Computed values

compound & symmetry & system & method & computed band gap [eV] \\
\hline
NbPt3 & No. 221 & +1.5% uniaxial strain along [001], other dimensions held & HSE06 & 0.00 \\
Zr2TiCo3Cu6 & No. 69 & +1.6% biaxial strain in the (001) plane, other dimensions held & HSE06 & 0.00 \\